Fm3̄m ZrN(100)/F4̄3m ZnSe(110) interface by r2SCAN+rVV10 (remark: this method failed a lab check: work of separation) -> separation work 1.00 J/m²
amorphous Ge2Sc2O7 on 4H-SiC by r²SCAN (remark: a learned potential made the glass) -> mass density of the insulator 3.798 g/cc, high-frequency dielectric constant of the insulator 3.318
Cm AlGa₃N₄(010) [wurtzite (11-20)] on a Pnna BiTaO₄(010) substrate by r2SCAN+rVV10 with HSE06 band edges -> valence-band edge of AlGa₃N₄ above that of BiTaO₄ 1.48 eV, conduction-band edge of AlGa₃N₄ above that of BiTaO₄ 1.00 eV
BiScₓLu₁₋ₓO₃ (x = 0.25)/Ba₀.₅Sr₀.₅Zr₀.₅Ti₀.₅O₃, pseudomorphic on Ba₀.₅Sr₀.₅Zr₀.₅Ti₀.₅O₃(001) by a dielectric-dependent hybrid+SOC -> valence-band edge of BiSc₀.₂₅Lu₀.₇₅O₃ above that of Ba₀.₅Sr₀.₅Zr₀.₅Ti₀.₅O₃ 1.090 eV, calculated band gap Eg of BiSc₀.₂₅Lu₀.₇₅O₃ 3.558 eV, calculated band gap Eg of Ba₀.₅Sr₀.₅Zr₀.₅Ti₀.₅O₃ 4.225 eV
P6/mmm AlB₂(101̄2)/I4̄2d MgGeAs₂(101) interface by r2SCAN+rVV10 (remark: this method failed a lab check: work of separation) -> separation work 1.51 J/m²
W(110)/YF₃(111) interface by r2SCAN+rVV10 (remark: this method failed a lab check: a work of adhesion's change between two substrates) -> ideal work of separation (W_sep) 0.90 J/m², Wad (capped at 2γ_metal) 0.90 J/m², equilibrium wetting angle θeq 140 degrees
ZnS(001) covered by Pd by r²SCAN -> interfacial energy σ 0.81 J/m²
Ga(010) on TiSi2(001) (C54 structure) by r2SCAN+rVV10 -> ideal work of separation (W_sep) 2.14 J/m², Wad (capped at 2γ_metal) 2.14 J/m², interfacial distance 1.96 angstrom